First-principles data

When Ca2CoAl4Ge2 [I4/mmm] is calculated with r²SCAN, the mean atomic volume is 18.8 Å³/atom.